Calculated properties

compound; case; theory; remark; result
AlI(a) → Al(a) + I(a) dissociation step on the Cu(111) facet; -; optB88-vdW//rev-vdW-DF2; "the same calculation in rev-vdW-DF2 missed its lab check; an earlier saddle may be higher"; "forward activation barrier from the adsorbed reactant 0.30 eV; transition-state energy referenced to the vapour-phase reactant -1.88 eV"
Ni at the coincidence interface of Cu(111) with bcc Ta(110); most stable site, one solute atom per 0.78 nm², matched at 14:10 surface cells, rotated by 10.2°, Ta strained by 3.1% and -2.7%; r2SCAN; an idealized interface, with no sites tried inside the Ta; "d_min(Ni-Cu) at the Ni solute 2.45 Å; d_min(Ni-Ta) at the Ni solute 2.50 Å; Bader charge on the Ni solute atom -0.37 e; atomic volume of the Ni solute (Voronoi) 13.0 Å^3"
β-Si₃N₄(0001) with 6.0 Si-H/nm² and 6.0 NH/nm²; aniline adsorbed, 1.50 nm² slab cell, gas phase at 10 Pa; transition-state theory on optB88-vdW//r2SCAN+rVV10; not checked against measurements; log10 of the equilibrium fractional coverage by the intact molecule at 250 °C, ignoring reactions -6.4
H atom adsorbed on Mo(110) at a Cl precoverage of 5.3 nm⁻²; 1.12 nm² surface supercell; rev-vdW-DF2; -; shortest adsorbate-to-substrate H–Mo bond distance 1.89 Å
amorphous InGaZnO_x (In/Ga/Zn molar ratio 1/2/1); "Ga atom (bonded to 5 O; 2.39 Å from the defect) at interstitial H (charge +1; as a hydroxyl; nearest metals Ga at 2.4 Å, Ga at 2.4 Å, Zn at 2.4 Å, Ga at 2.7 Å and Zn at 2.9 Å)"; r2SCAN; "not checked against measurements; a learned potential made the glass; without the cell's charged background, about 0.2 eV higher per unit of positive charge; with the core hole its sign may differ"; "Ga 1s XPS binding energy shift (initial-state approximation) referenced to the mean of all Ga sites in the defect-free film 0.24 eV; initial-state chemical shift of the Ga 1s XPS binding energy from the same atom's defect-free value 0.34 eV"
the gas-phase ion-pair formation e⁻ + GaMe2(SMe) → GaMe(SMe)⁺ + CH3⁻ + e⁻; -; B2GP-PLYP-D3(BJ)//ωB97X-D3(BJ); not checked against measurements; 0 K thermochemical threshold energy 9.51 eV
one Nb atom on free-standing graphene with a divacancy whose 4 rim atoms are replaced by N; at the transition state for passing through; r2SCAN+rVV10; -; "d_⊥ from the sheet mid-plane 0.21 Å; Bader charge of Nb 1.91 e; local magnetic moment on the Nb atom from Hirshfeld partitioning 1.03 Bohr magnetons; spin moment of the whole cell (N↑ − N↓) 1 Bohr magnetons; shortest Nb–N distance d_min 1.94 Å; shortest Nb–C distance d_min 2.45 Å"
Ta_6 on ML 1T-HfS₂; minimum-energy configuration found, non-reacted with the surface; HSE06+D3(BJ)//r2SCAN+rVV10; "the same calculation in r2SCAN+rVV10 missed its lab check; rests on an intact structure that is metastable against reacting with the surface"; "island binding energy per atom with respect to well-separated adatoms (> 0 if bound) 0.76 eV; E_b/n relative to isolated gas-phase atoms (positive = bound) 5.97 eV; dissociation energy into adsorbed 4-atom and 2-atom clusters 4.24 eV"
Sr₂TiO₄:K,Ta (RP structure, 2 K_Sr and 2 Ta_Ti per 4 f.u.); lowest arrangement found, stress-free, space group P4mm, the ideal Ruddlesden-Popper cell's axes a ≤ b; r2SCAN+rVV10; "not checked against measurements; functionals disagree on whether it's polar; the cell is polar, so this may be a frozen ferroelectric's response; includes local shifts around the defects"; formal-charge ionic polarization 3.0 μC/cm²
aqueous Si–O scission in a Si(OH)₃-OSi(OH)₃ cluster used to model SiO₂ (H2O as the attacking species, H₂PO₄⁻ as the assisting anion); 3 extra explicit H2O, [etchant] = 1 M, associative pathway; ωB97M-V/C-PCM//B3LYP-D4; "this method missed its lab check; the change with temperature is unreliable"; "log₁₀(k_TST/s⁻¹) per bond (80 °C, [etchant] = 1 M) 2.5; log₁₀(k_TST/s⁻¹) per bond (160 °C, [etchant] = 1 M) 3.9"
interstitial Cl in amorphous InGaZnO4 (cooled at 3 K/ps); at a site where it rests at charge -1 as a chloride ion, with Cl bonded to Zn at 2.56 Å, In at 2.62 Å, In at 3.00 Å, Fermi level at the conduction band minimum, against ½Cl2; HSE06 (relaxed in HSE06); "a learned potential made the glass; not checked against measurements; one site in one model"; defect formation energy, q = -1 -0.51 eV
one cadmium atom on an unsupported, defect-free monolayer of 1H-TaS₂; -; r2SCAN+rVV10 on rev-vdW-DF2 geometries; "this method missed its lab check; noisy, as this method makes the sheet falsely magnetic"; "binding energy at the most stable site, relative to the free atom (positive = bound) 0.62 eV; transition-state energy for penetration relative to the free atom 3.79 eV"
TiN(111), with a full layer of O in the places of the next N; -; RPBE ΔSCF on r2SCAN+rVV10 geometries; "its lab check passed, but had no case like this; an idealized termination; its calibration, in a metal, may not carry over"; bulk Ti 2p3/2 binding energy (interior line, referenced to the Fermi level, calibrated to one measured line) 454.75 eV
alpha-quartz O₂Si; defect pair of a Mg substitutional on Si and a C substitutional on O, charge -1, spin 1/2, about C1 symmetry, nucleus: O with 1 C at 1.40 Å and 1 Si at 1.60 Å, 1.4 Å from the atom with the most spin; PBEsol on HSE06 geometries; -; "Fermi contact hyperfine coupling a_iso of ¹⁷O -4.45 MHz; oxygen-17 anisotropic hyperfine constant b, defined by A∥ = a + 2b -17.9 MHz; electric quadrupole interaction constant eQV_zz/h of O-17 -9.09 MHz; net spin within the atom's Voronoi cell 0.107 electrons"
F adsorbed on Al-terminated NiAl(100) (CsCl structure, one adatom per cell); surface unit cell of area 131 Å²; r2SCAN; not checked against measurements; "share of surface-reflected electrons that conserve k∥ 0.95; fraction of electron reflection that is interband 0.01"
an isolated pair of neutral Se and Hg atoms; lowest electronic state found, relative to the separate atoms; scalar-relativistic PBE0; not checked against measurements; "interatomic potential at 0.8 Å 595.6 eV; interatomic potential at 0.9 Å 365.8 eV; interatomic potential at 1 Å 226.1 eV; interatomic potential at 1.1 Å 141.2 eV; interatomic potential at 1.2 Å 89.18 eV; interatomic potential at 1.3 Å 56.79 eV"
pair of neutral Sb and Ir atoms in vacuum; lowest-energy state found, classical scattering from the repulsive branch, as a function of c.m. collision energy; scalar-relativistic LDA; not checked against measurements; "σ_m at 100 eV 5.57 Å²; σ_m at 300 eV 3.72 Å²; σ_m at 1000 eV 2.15 Å²; σ_m at 3000 eV 1.22 Å²"
NH3 adsorbed on Pt(111), with a quarter layer of O in fcc hollows (2×2); coverage 0.94 per nm², intact; rev-vdW-DF2; -; shortest N(adsorbate)-Pt(surface) bond length 2.14 Å
surface reaction N(CH₃)₃* → CH₃N(CH₂)CH₃* + H* on the Ni-terminated δ-Ni₂Si(100) surface (axes b < a < c); -; r2SCAN+rVV10//rev-vdW-DF2; not checked against measurements; ΔE_rxn (species adsorbed separately) 0.50 eV
substitutional Zr on the Hf site at the 90° head-to-tail (011) domain wall of orthorhombic Pca2_1 Hf₀.₅Zr₀.₅O₂; a twin that exchanges b and c, by the operation (a,c,b), cations ordered in planes that alternate along a, charge 0, defect at (0, 0, 0) of the non-polar parent's cell, one defect per 75 Å² of wall, wall moving with oxygen staying in its cation tetrahedron; HSE06 on r2SCAN+rVV10 geometries; not checked against measurements; "energy barrier for the domain wall to step through the defect in the easier direction 0.038 eV; energy barrier for the domain wall to step through the defect in the harder direction 0.048 eV; overall DW propagation barrier across the defect site (easier direction) 0.046 eV; overall energy barrier for the domain wall to pass the defect, harder direction 0.050 eV; barrier to domain-wall motion in the defect-free reference, same wall area 0.041 eV"
gas-phase electron-impact dissociative ionization e + MoBr₂(CO)₂ → MoBr₂(CO)⁺ + CO + 2e; -; PBE0-D3(BJ)//ωB97X-D3(BJ); not checked against measurements; 0 K thermochemical threshold energy 10.00 eV
Si(111), each top Si atom capped by one Cl, after adsorption of 6.9 Cl nm⁻²; surface unit cell of 1.15 nm²; r2SCAN+rVV10; "a rebuilt layer, which a real surface needn't reach; this method missed its lab check on level shifts"; "E_HOMO of the slab's top half (vs. vacuum level) -6.20 eV; local LUMO energy in the slab's upper half (vacuum level as zero) -4.92 eV"
GaF₃(01-12) with an extra GaF₃ formula unit; reaction Ga* + F* + Hhfac(g) → Ga(hfac)* + HF(g) at the added Ga atom (originally bonded to 6 F), surface unit cell of 2.01 nm²; rev-vdW-DF2//r2SCAN+rVV10; not checked against measurements; reaction energy of the ligand's uptake -0.48 eV
polar o-Hf₀.₅Zr₀.₅O₂ with 18.8% of the cations replaced by Sn; stress-free, single Hf₁₃Zr₁₃Sn₆O₆₄ special quasirandom structure, lowest-barrier path found without constraints for polarization reversal in 32 formula units; HSE06 on r2SCAN+rVV10 geometries; the saddle is unconfirmed; calculated E_gap (at the transition state) 5.64 eV